First-principles data

According to r2SCAN+rVV10, wurtzite AlN doped with 4.17% Er on the cation sites (stress-free, one quasi-random Al46Er2N48 cell) (remark: this method missed its lab check) has an ε_xx^∞ (x ⊥ c) of 4.32 and an ε_∞ parallel to c of 4.50.

At the TASK on r2SCAN geometries level, InAs (F-43m) with Sn on 6.25% of the In sites (1.1×10²¹ cm⁻³) (periodic array of neutral dopants, at the undoped r2SCAN+rVV10 lattice, no spin-orbit coupling) (remark: not checked against measurements; the mass is rough, as the band is strongly mixed) shows a band velocity renormalization v/v_undoped at the Fermi surface (corrected for Brillouin-zone folding) of 0.96.

According to HISS, an N vacancy near the interface of Si3N4 deposited on the polar faces of Al0.25Ga0.75N (5.8 Å into the Al0.25Ga0.75N from interface 2, the N face, (000-1), of Al0.25Ga0.75N against Si3N4, at a site bonded to 2 Al + 2 Ga) (remark: one site in one model; the same calculation in HSE06 missed its lab check) has an ε(+3/+2) − E_VBM, Al0.25Ga0.75N of 1.28 eV, an ε(+2/+1) − E_VBM, Al0.25Ga0.75N of 1.36 eV and an ε(+1/0) − E_VBM, Al0.25Ga0.75N of 4.22 eV.

According to RPBE + dilute-defect thermodynamics with r2SCAN vibrations, Sc on Al's site in Al3Sc (Pm-3m) (remark: not checked against measurements) has a base-10 logarithm of the equilibrium number of defects per lattice site at 400 °C in the stoichiometric compound of -10.0, a log₁₀ of the thermal-equilibrium defect concentration per lattice site at 400 °C for an 0.2 at.% Al excess of -17.6 and a log₁₀ of the thermal-equilibrium defect concentration per lattice site at 400 °C for an 0.2 at.% Sc excess of -2.7.

At the HSE06//r2SCAN+rVV10 level, initially bare amorphous HfO2, after replacing 5.0 O per nm² by 2 F each (1.20 nm² cell) (remark: a rebuilt layer, which a real surface needn't reach; one patch of a glass that a learned potential made) shows a shift of the vacuum level from the unmodified surface, relative to the potential deep in the slab of 0.84 eV.

According to r2SCAN+rVV10, a surface Ru atom (bonded to 9 Ru, and to C of the adsorbate; level with the adsorbate-free surface's top heavy atom; one of 6 alike) beside reacted GaMe3 (split into CH3Ga (on Ru) and 2 × CH3 (on Ru)) on bare Ru(0001) (coverage 0.99 per nm²) (remark: other products may be lower) has a d_min(Ru–Ru) of 2.58 angstrom, a longest Ru-Ru bond distance of 2.75 angstrom and a Ru–C bond length to the adsorbate of 2.29 angstrom.

According to r2SCAN on r2SCAN+rVV10 geometries, a surface Ti atom (bonded to 5 Si, and to Cl of the adsorbate; 0.1 Å above the adsorbate-free surface's top heavy atom) beside reacted HCl (split into Cl (on Ti) and H (on Si and Ti)) on clean C54-TiSi2(001) (coverage 0.64 per nm²) (remark: the thin slab distorts; the surface is metastable, as it has a lower form; includes a rearrangement of the slab; other products may be lower) has a ground-state partial charge on Ti from Bader analysis of 1.28 e and a final-state Bader charge of Ti, including the core-hole charge of 0.86 e.

At the DFT-HSE06 level, interstitial H in amorphous InGaZnO4 (cooling rate of 270 × 10¹² K/s) (168-atom sample no. 6, Fermi level at the conduction band minimum, against ½H2) (remark: a learned potential made the glass; not checked against measurements; includes a lasting rearrangement of the glass) shows a formation energy of a hydroxyl with two nearby trapped electrons at the most stable site in charge state -1 of -0.41 eV.

According to transition-state theory on r2SCAN+rVV10, the reaction [C5H4N]* + Ru(EtCp)(dmpd) → dmpd* + [C5H4N]Ru(EtCp)* (Ru(EtCp)(dmpd) = (2,4-dimethylpentadienyl)(ethylcyclopentadienyl)ruthenium) at a full inhibitor layer of pyridine (bound by pyridine → C5H4N* + ½ H2; 4.5 per nm²) on bare TiN(100) (1.78 nm² cell, gas at 10 Pa) (remark: not checked against measurements; from a constrained structure, not a true saddle; with estimated vibrations) has an activation energy for reaction out of the adsorbed state from the Arrhenius equation at 250 °C of 7.38 eV, a log10 of the pre-exponential factor for the reaction from the adsorbed state in s⁻¹ at 250 °C of 13.6, a log10[k(250 °C)/s⁻¹] for the adsorbed precursor state reacting of -57.6 and a log10 γ (γ = reaction probability per collision) at 250 °C of -71.4.

At the DFT-r2SCAN level, the P42/mnm phase of SnO2 containing 1.1×10²¹ phosphorus atoms per cm³ in place of 4.17% of its tin atoms (periodic array of neutral dopants, at the undoped r2SCAN lattice) (remark: the same calculation in HSE06 missed its lab check) shows a relative change in optical effective mass due to spin-orbit coupling for the undoped host with rigid bands at the same electron density of 0.0 %.

According to PBE0-D3(BJ)//ωB97X-D3(BJ), the gas-phase dissociative ionization e⁻ + Cr(PF3)3 → Cr(PF3)2⁺ + PF3 + 2 e⁻ (remark: not checked against measurements; a ground state's spin is unsure) has a thermochemical threshold at 0 K of 6.69 eV.

According to HSE06-D3(BJ)//r2SCAN+rVV10, the reaction [C5H7O2]* + Ru(EtCp)2 → EtCp* + [C5H7O2]Ru(EtCp)* (Ru(EtCp)2 = bis(ethylcyclopentadienyl)ruthenium) at a full inhibitor layer of acetylacetone (enol) (bound by Hacac + OH* → C5H7O2* + H2O; 3.6 per nm²) on amorphous Al2O3 with 7.2 OH per nm² (1.11 nm² cell) (remark: not checked against measurements; a surface atom is drawn up, over an unknown barrier; crowded by its periodic images; from a constrained structure, not a true saddle; one patch of a glass that a learned potential made; the slab has a lower form) has an energy barrier with respect to the adsorbed state of 4.43 eV.

According to transition-state theory on rev-vdW-DF2//r2SCAN+rVV10, the etch step SF6(g) → 3 F (each on 1 W) + SF3 (near the surface, with no covalent bond to it), where the SF3 is held as a cation (SF6 breaking its S-F bond) on bare WC(0001), ending in W (0.88 nm² cell) (remark: not checked against measurements) has a log10 of the reaction rate per free site (s⁻¹) from the gas at 1 Torr and 600 °C of 4.5.

According to DFT-PBEsol, Au_2 cluster on the bare buckled-dimer Ge(100) surface in its p(2×2) cell (lowest form found, unreacted with the surface) (remark: the same calculation in r2SCAN+rVV10 missed its lab check; may include a change of the surface itself) has an energy gain per atom on clustering of isolated adatoms (positive if clustering is favorable) of 0.10 eV, a dissociation energy for loss of one atom as an isolated adatom of 0.19 eV, an E_f/atom, referenced to the bulk metal of 0.66 eV and a cluster binding energy per atom with respect to atoms in vacuum (> 0 if bound) of 3.07 eV.

According to DFT-r2SCAN, an O atom (bonded to 1 In, 1 Ga and 1 Zn; 3.67 Å from the defect) at an O vacancy (charge 0; the missing O was bonded to 2 In, 1 Ga and 1 Zn; nearest metals Ga at 1.7 Å, In at 2.1 Å, In at 2.4 Å, Zn at 2.7 Å and Zn at 2.9 Å) in amorphous indium gallium zinc oxide with an atomic ratio of In:Ga:Zn = 2:1:3 (remark: such values missed their lab check; a learned potential made the glass; it may ionize in a larger cell) has a ¹⁷O quadrupole coupling constant (C_Q) of 3.87 MHz and an asymmetry parameter of the nuclear quadrupole interaction of 0.87.

At the RPBE ΔSCF on r2SCAN+rVV10 geometries level, an O atom (bonded to C and Hf) of intact adsorbed Hf(OMe)4 on adsorbate-free Mo(110) (coverage 0.89 per nm²) (remark: not checked against measurements; the hole is probably overscreened in this small cell) shows a core-level O 1s binding-energy shift (relative to O bonded to C and Hf in gaseous Hf(OMe)4, after adding the adsorbate-free surface's work function) of -0.80 eV.

According to DD-r2SCAN, a Mn_i center in zinc-blende SiGe (an ordered alloy, net spin 5 μB at charge +2 and 4 μB at charge +1) (remark: such values missed their lab check) has a Franck–Condon energy E_FC in final charge state +2, from the ground-state geometry of initial charge state +1 of 0.09 eV, a Huang–Rhys factor S for relaxation in charge state +2 from the geometry of charge state +1 of 4.4, a ħω_eff, charge state q = +2, along the +2/+1 configuration coordinate of 20 meV, a Franck–Condon energy E_FC in final charge state +1, from the ground-state geometry of initial charge state +2 of 0.08 eV, a Huang–Rhys factor S for relaxation in charge state +1 from the geometry of charge state +2 of 4.1 and a ħω_eff, charge state q = +1, along the +2/+1 configuration coordinate of 21 meV.

At the r2SCAN+rVV10 level, an isolated slab with 6 metal-atom layers built from bulk ferroelectric Pca21 Hf0.5Zr0.5O2 in the (010) orientation (polar axis c, Hf and Zr in alternate planes, with 4 H2O taken up on each face per 27 Å² cell) (remark: this method missed its lab check) shows a γ_surf (mean of both faces, relative to the crystal and free H2O at 0 K) of -0.98 J m⁻² and an average adsorption energy E_ads per H2O molecule, referenced to the clean slab (negative if favourable) of -1.317 eV.

According to r2SCAN+rVV10//rev-vdW-DF2, the reaction Rh(C2H4)2Cp(g) + 9/2 N2H4(g) → Rh(s) + 9 HCN(g) + 11 H2(g) (remark: this method missed its lab check, putting depositions too far uphill) has a reaction energy without zero-point or thermal corrections of 11.53 eV, a ΔG at 200 °C with each gas at 1 bar of -0.96 eV, a ΔG at 300 °C with each gas at 1 bar of -2.96 eV and a ΔG at 400 °C with each gas at 1 bar of -4.98 eV.

According to LAK, C49 hafnium disilicide (#63) (r2SCAN structure, axes c < a < b) has an average carrier speed at the Fermi level of 7.29 ×10⁵ m/s.

At the DD-PBE0 level, amorphous Ga2O3 with an O vacancy (180-atom sample no. 8, Fermi level at the conduction band minimum, against ½O2) (remark: a learned potential made the glass; not checked against measurements) shows a ΔE_f(min) + ΔE_m(long-range) for charge state +2 of 6.83 eV.

At the r2SCAN+rVV10 level, one Ti atom on free-standing monolayer 1H-MoS2 with a 21.8° tilt boundary of pentagons and heptagons, with Mo-Mo bonds (remark: this method missed its lab check) shows an adsorption energy at the most stable site, relative to the isolated atom (positive = bound) of 5.78 eV, a saddle-point energy for passing through, measured from the free-atom limit of -4.64 eV, an adsorption energy at the most stable site relative to bulk Ti, negative if more stable than the bulk of -0.90 eV, an E_TS for penetration vs. bulk Ti of 0.23 eV, an energy at the most stable site relative to an adatom on the pristine sheet of -3.33 eV and an energy change from an adatom on the pristine sheet to the transition state for crossing the sheet of -2.20 eV.

At the ωB97M-V//ωB97X-D3(BJ) level, dissociative electron capture by gaseous CCl2Br2 to give CClBr2⁻ and atomic chlorine (remark: not checked against measurements) shows a thermochemical threshold at 0 K of 0.74 eV.

According to r2SCAN+rVV10, tetragonal (P42/nmc) HfO2 with Gd on 12.5% of the cation sites, Ce on 6.25% of the cation sites and compensating vacancies on 3.12% of the O sites (stress-free, one quasi-random Hf26Gd4Ce2O62 cell) (remark: not checked against measurements; the tetragonal cell is distorted, and is tetragonal only on average) has a one third of the trace of the optical dielectric tensor of 4.83.

According to DFT (LDA), monoclinic P21/c HfO2 with 12.5% of the cation sites substituted by Ta and 3.12% left vacant for charge compensation (stress-free, one quasi-random Hf27Ta4O64 cell) (remark: not checked against measurements) has a one third of the trace of the optical dielectric tensor of 5.08.

According to PBEsol ΔSCF on r2SCAN+rVV10 geometries, an N atom (in C10H28N5Ta; bonded to 2 C and Ta; N-C 1.45 to 1.46 Å, N-Ta 2.01 Å; one of 3 alike) of reacted Ta(NMe2)5 (split into C10H28N5Ta (on Ir and O) and 2 × H (on Ir)) on Ir(111) slab with a p(2×2) array of O adatoms in threefold fcc positions (¼ monolayer) (coverage 0.98 per nm²) (remark: its lab check passed, but had no case like this; other products may be lower) has an E_B(N 1s) (E_F = 0, calibrated to one experimental line) of 397.94 eV.

According to optB88-vdW//rev-vdW-DF2, the H-transfer step from adsorbed CH2NH2 to the Ni(111) surface, CH2NH2* → CH2NH* + H* (remark: the same calculation in rev-vdW-DF2 missed its lab check) has a forward barrier E_a,fwd, referenced to the adsorbed reactant of 1.26 eV.

At the r2SCAN+rVV10 level, HBr adsorbed on bare rutile TiO2(110) (coverage 0.87 per nm², reacted: split into Br (on Ti) and H (on O), 1 Br-H bond opened) (remark: not checked against measurements; depends on the slab's thickness) shows an energy change on reactive adsorption of the gas-phase molecule (negative if exothermic) of -1.60 eV.

At the scalar-relativistic r2SCAN level, an isolated pair of neutral Ti and Br atoms (lowest electronic state found, the interaction energy over the bare nuclei's repulsion) (remark: not checked against measurements; r2SCAN's free Ti atom has a configuration that isn't the lowest in CCSD(T)) shows a φ(r = 1.5 Å) of 0.00170, a φ(r = 1.6 Å) of 0.000978, a φ(r = 1.8 Å) of 3.88e-05, a φ(r = 2 Å) of -0.000492 and a φ(r = 2.2 Å) of -0.000780.

At the r2SCAN+rVV10 level, wurtzite GaN with 16.7% Mg and 8.33% Ta on the cation sublattice (stress-free, one quasi-random Ga36Mg8Ta4N48 cell) shows a mass density ρ of 6.028 g/cm3, an effective polar phonon frequency normal to the c axis of 535 cm-1 and an effective polar phonon frequency along the c axis of 507 cm-1.

According to DFT-r2SCAN, Sn_Al at the Σ5 (310)[001] STGB of CsCl-type NiAl (one solute atom per 0.78 nm²) (remark: not checked against measurements; the host has moments that may be an artifact) has a solute-induced change in the work of separation per solute atom in the Rice-Wang model, lowest-energy site on either fracture surface (negative = embrittling) of -0.93 eV, a solute-induced change in work of separation, with the solute at its most stable site on either fracture surface of -0.19 J m⁻² and a fracture-surface segregation energy, lowest over the sites of both surfaces, relative to substitutional solute in bulk NiAl (negative = attractive) of -1.82 eV.

At the r2SCAN+rVV10 level, the band of the umbrella of CH3 bonded to Si (2 modes per cell) at the reacting site after the step O-H* + O-SiMe2(NMe2)* → (O)2SiMe2* + HNMe2 (earlier: SiMe2(NMe2)2 binds at O-H and loses NMe2 as HNMe2) on amorphous SiO2 with 4.1 OH per nm² (1.5 nm² cell) (remark: such values missed their lab check in r2SCAN+rVV10; one small patch, and a learned potential made the glass; the product may have lower forms) shows an intensity-weighted band centre (harmonic) of 1279 cm-1 and a harmonic frequency with H replaced by D of 1021 cm-1.